Within r²SCAN+rVV10, the reaction Si-Si + H2O → Si-OH + H-Si of one molecule with one Si-Si bond in hydrogenated silicon-rich silicon nitride (SRN, a-SiN:H, H atomic fraction 13%) represented by Si52N56H16 (at one 2.37 Å bond picked for a low product, with the attacked Si bonded to 3 N and 1 Si, and the leaving Si to 3 N and 1 Si at angles of 98°, 98° and 117° to the bond, at the transition state) (remark: the glass is a bond-switching model) is found to have a Bader atomic charge Q of the attacked silicon centre of 2.81 e, an AIM charge on the departing silicon atom of 2.24 e, an atoms-in-molecules (AIM) net charge of the molecule's oxygen of -1.32 e and an atoms-in-molecules (AIM) net charge of the transferred hydrogen of 0.10 e.

Within r²SCAN+rVV10, the reaction Si-N + HBr → Si-Br + H-N of one molecule with one Si-N bond in hydrogenated amorphous silicon nitride (a-SiN:H, 20 at.% H, Si44N62H26 supercell) (in the pristine host without the molecule, for one 1.74 Å bond chosen as representative, with 4 N around the target Si and 3 Si around the leaving N, at 116° and 126° to the bond) (remark: the glass is a bond-switching model) is found to have a Bader atomic charge Q of the attacked silicon centre of 3.12 e and an AIM charge on the departing nitrogen atom of -2.33 e.

The reaction Si-O + HCl → Si-Cl + H-O of one molecule with one Si-O bond in methylated silica glass (SiCOH) with three Si atoms for every two methyl groups (simulation cell Si27C18O45H54) (initial state with the molecule adjacent, one site selected for a low TS, site geometry: d(Si–O) = 1.65 Å, ∠Si–O–Si = 127°, neighbors: 3 O + 1 C (attacked Si), 2 Si (leaving O)) was studied in r²SCAN+rVV10 (remark: the glass is a bond-switching model), where its Bader atomic charge Q of the attacked silicon centre equals 3.14 e, its AIM charge on the departing oxygen atom equals -1.63 e, its atoms-in-molecules (AIM) net charge of the molecule's chlorine equals -0.42 e and its atoms-in-molecules (AIM) net charge of the transferred hydrogen equals 0.39 e.

The reaction Si-O + HF → Si-F + H-O of one molecule with one Si-O bond in SiOₓ (amorphous, x = 1.75, cell formula Si40O70) (at the top of the barrier, for one 1.63 Å bond picked for a low TS, first shell of attacked Si: 4 O, of leaving O: 2 Si, angle at that O: 119°) was studied in r²SCAN+rVV10 (remark: the glass is a bond-switching model; the attacked bond doesn't fully break), where its Bader atomic charge Q of the attacked silicon centre equals 3.26 e, its AIM charge on the departing oxygen atom equals -1.57 e, its atoms-in-molecules (AIM) net charge of the molecule's fluorine equals -0.80 e and its atoms-in-molecules (AIM) net charge of the transferred hydrogen equals 0.70 e.